{"formula": "gaseous TiOI", "case": "name: iodooxotitanium", "xc": "ωB97M-V//ωB97X-D3(BJ)", "remark": "not checked against measurements; not a one-electron transition, so may not be a spectrum's first strong band; probably a little low, as the bonds to iodine come out too short", "vertical electron affinity [eV]": 1.38}